Simulation summary

r2SCAN run on ZnGeAsP (I212121) finished: mass density = 4.784 g/cc, mean NN distance = 2.375 Å, unit cell dimension a = 5.535 Å, cell length b = 5.574 Å, c = 10.98 Å, average nearest-neighbor distance around As (CN = 4) = 2.431 Å
LDA run on (010) orthorhombic PdPtSi2 surface (Pmn21), 16.6 Å thin film finished: density of states within about 0.2 eV of the Fermi energy = 0.372 states/eV per atom